Calculated properties

InGaZnO$_{4}$ (amorphous, low density, 5.53 g/cm³), Ga atom (bonded to 5 O; 3.92 Å from the defect) at an O vacancy holding two H (charge +2; as one H on metal and a hydroxyl; the missing O was bonded to 3 In and 1 Ga; nearest metals Ga at 1.9 Å, In at 2.3 Å, In at 2.4 Å, In at 2.6 Å and In at 3.5 Å) by HSE06 on r2SCAN geometries (remark: such values missed their lab check; a learned potential made the glass; includes a lasting rearrangement of the glass) -> C_Q(⁷¹Ga) 15.2 MHz
a-In–Ga–Zn–O with cation ratio In:Ga:Zn = 5:1:3, Ga atom (bonded to 5 O; to 4 O without the defect; 3.51 Å from the defect) at interstitial H (charge -1; as a hydroxyl; nearest metals In at 2.5 Å, In at 2.6 Å, In at 2.6 Å, In at 2.7 Å and Zn at 3.4 Å) by LAK on r2SCAN geometries (remark: such values missed their lab check; a learned potential made the glass; it may ionize in a larger cell; metals trap two of the electrons, and in HSE06 such forms are almost never as stable as charge +1; includes a lasting rearrangement of the glass) -> C_Q(⁷¹Ga) -8.1 MHz
amorphous Ga2O3, Ga atom (bonded to 4 O; 3.42 Å from the defect) at an O vacancy holding two H (charge +2; as one H on metal and a hydroxyl; the missing O was bonded to 3 Ga; nearest metals Ga at 1.8 Å, Ga at 1.8 Å, Ga at 2.6 Å, Ga at 3.1 Å and Ga at 3.5 Å) by HSE06 on r2SCAN geometries (remark: such values missed their lab check; a learned potential made the glass) -> C_Q(⁷¹Ga) -22.6 MHz
amorphous indium-gallium oxide (3:1 In:Ga), Ga atom (bonded to 4 O at 1.82 to 1.86 Å) (the higher in coupling of 2 such), defect-free, quenched sample 4 by HSE06 on r2SCAN geometries (remark: such values missed their lab check; a learned potential made the glass) -> C_Q(⁷¹Ga) 14.6 MHz